Computed values

At the r²SCAN+rVV10 level, a sheet of TaS2 (two layers, parallel, S over a deeper S) shows a density of states within about 0.2 eV of the Fermi level of 0.515 states/eV per atom.
According to PBE+D3(BJ), a 2D form of niobium disulfide (NbS2) (two layers, parallel, S over Nb) has a density of states within about 0.2 eV of the Fermi level of 0.582 states/eV per atom and a binding energy of the two layers of 0.499 J/m².